Calculations on the recoil ejection of AlCl from the surface of pristine Al(100) after an uptake of 6.3 Cl atoms nm⁻² (kick along the outward normal to the group fragment of 1 Al and 1 Cl as a whole with ligands that it shared with its neighbours, which has 7 Al-Al and 1 Cl-Al bonds to the surface and whose Al lies 5.03 Å below the highest atom, 1.27 nm² cell at 0 K, one trajectory after a recoil of 4.885 eV) with r2SCAN molecular dynamics yield a kinetic energy of the fragment of 1 Al and 1 Cl along the normal (at 14.59 fs) of 4.48 eV, a kinetic energy of the fragment of 1 Al and 1 Cl along the normal (at 26.99 fs) of 3.82 eV, a kinetic energy of the fragment of 1 Al and 1 Cl along the normal (at 43.02 fs) of 2.86 eV, a kinetic energy of the fragment of 1 Al and 1 Cl along the normal (at 63.32 fs) of 1.88 eV, a kinetic energy of the fragment of 1 Al and 1 Cl along the normal (at 86.59 fs) of 1.29 eV and a kinetic energy of the fragment of 1 Al and 1 Cl along the normal (at 109.96 fs) of 1.01 eV.